DFT results

Q: What does PBEsol give for tetragonal LaNi2P2 (100) in I4/mmm (d_slab = 8.0 Å)?
A: The work function is 3.96 eV.

Q: What does r²SCAN give for the (010) surface of HfPtSi2 in Pmc21 (20.4 Å film)?
A: The work function is 3.50 eV.

Q: What does LDA give for tetragonal TiCo2Al (110) in P4/mmm (d_slab = 8.3 Å)?
A: The work function is 4.72 eV.

Q: What does PBE give for rhombohedral CoNiSi4 (11-20) in R-3m (d_slab = 5.7 Å)?
A: The work function is 4.86 eV.